First-principles data

Task: estimate the r²SCAN+rVV10 result for the reaction Al (adatom) + Ga (top layer) → Al (top layer) + Ga (adatom) (an adatom's exchange into the top layer) on clean GaSb(110) surface (1.58 nm² simulation cell) (remark: not checked against measurements; its electronic state is in doubt).
Answer: activation barrier 0.76 eV and reverse activation barrier with an intermediate as starting state 1.11 eV